First-principles data

Nd$_2$O$_2$Se(01-11)/SnO(001) stack | r2SCAN+rVV10 | work of separation 0.43 J/m² | shortest distance across 3.29 Å | interface dipole 0.34 eV
MgBe$_2$N$_2$(10-11)/BaSiO$_3$(001) stack | r2SCAN+rVV10 | work of separation 0.82 J/m² | shortest distance across 1.66 Å | interface dipole 1.59 eV